First-principles data

* tetragonal MoS3 (molybdenum trisulfide) (P-42_1m, no. 113): TASK electronic DOS in a window of about ±0.4 eV centered on the Fermi energy 0.493 states/eV per atom
* cubic HfFe5 (F-43m, no. 216), -1% biaxial strain in the (001) plane: r²SCAN electronic DOS in a window of about ±0.2 eV centered on the Fermi energy 0.368 states/eV per atom, spin polarisation near the Fermi level -29.01 %, largest atomic spin magnetic moment 3.036 Bohr magnetons, μ_orb of the most magnetic element 0.043 Bohr magnetons, E_strained − E_unstrained 2.545 meV/atom, average in-plane stress (tensile positive) -3.140 GPa
* monoclinic Ti2VMoC4 (C2/m, no. 12): r²SCAN volume 9.8 Å³ per atom
* Co4PdNi (Cm): MACE-MPA-0 (machine-learned potential) K0 192 GPa
* Zr4AgIn3 (P4/mmm): GGA-PBEsol C33 150.0 GPa, C44 82.04 GPa, Poisson's ratio (Voigt–Reuss–Hill average) 0.294, speed of sound (longitudinal, polycrystalline) 4.631 km/s, aggregate shear-wave velocity VS 2.500 km/s, Debye temperature from elastic constants 302.6 K
* hexagonal Zr4GaPbC2 (P-6m2, no. 187): r²SCAN calculated E_gap 0.00 eV
* trigonal Bi6SeTe8 (P3m1, no. 156): LDA (remark: doubtful: it includes the strain energy of another functional's geometry) E_form -0.22 eV atom⁻¹
* monoclinic CO2 (carbon dioxide) (C2/c, no. 15), at 3 GPa: rVV10 me* 0.68 m_0
* β-tin selenide (Cmcm, no. 63), +2% uniaxial strain along [001]: rev-vdW-DF2 (remark: doubtful: the gap is so narrow that the bands may be inverted) me* 0.20 m_0
* tetragonal MgTiO3 (magnesium titanate) (P4mm, no. 99): GW (G₀W₀@PBE) calculated E_gap 4.56 eV [measured: MgTiO3 (geikielite, R-3): band gap 3.7 eV]
* monoclinic Rb2SrCaAsP (Pm, no. 6), +1.5% uniaxial strain along [100]: r2SCAN+D3(BJ) me* 0.27 m_0
* trigonal Hf9Ta2NbO3 (P-3m1, no. 164): GGA-PBEsol volume 17.0 Å³ per atom